## tungsten carbide [No. 187], Ar_i, most stable site, Ar takes a site of C and pushes that atom out, Ar next to 6 W and 9 C, host C displaced off the lattice sites
DFT (r2SCAN) results
vibrational energy ħω of Ar in the fixed host (lowest of three modes): 41 meV
vibrational energy ħω of Ar in the fixed host (middle of three modes): 43 meV
vibrational energy ħω of Ar in the fixed host (highest of three modes): 45 meV